the gas-phase dissociative ionization e⁻ + ZrHF2 → ZrF2 + H⁺ + 2 e⁻; CCSD(T)//ωB97X-D3(BJ) (remark: not checked against measurements; a ground state's spin is unsure); Eth (thermochemical, 0 K) 16.85 eV